First-principles data

Ni2GeSi (space group Pmm2) / MACE-MPA-0 (machine-learned potential) (remark: doubtful) / formation energy -0.30 eV/atom